DFT results

According to HSE06 on r2SCAN geometries, an O atom (bonded to 3 In, 1 Ga and 1 Zn; 2.75 Å from the defect) at interstitial H (charge -1; as a hydroxyl; nearest metals Zn at 2.5 Å, Zn at 2.6 Å, In at 2.6 Å, In at 2.8 Å and Ga at 2.9 Å) in amorphous InGaZnO4 (remark: such values missed their lab check; a learned potential made the glass; metals trap two of the electrons, and in HSE06 such forms are almost never as stable as charge +1; includes a lasting rearrangement of the glass; the sign means little, as η is near 1) has an oxygen-17 quadrupolar coupling C_Q of -1.91 MHz.